Computed values

| crystal | case | theory | remark | optical m* (undoped host, RBA, same hole density p) [m_0] | bare plasma frequency ωp of the pristine host under rigid-band p-type doping to the same carrier density [eV] |
|---|---|---|---|---|---|
| bulk SiGe (F-43m) in which 3.7% of the germanium sites are occupied by indium (impurity density 8.7×10²⁰ cm⁻³) | ordered alloy, periodic array of neutral dopants, at the undoped r2SCAN lattice, no spin-orbit coupling | HSE06 on r²SCAN geometries | this method missed its lab check | 0.329 | 1.91 |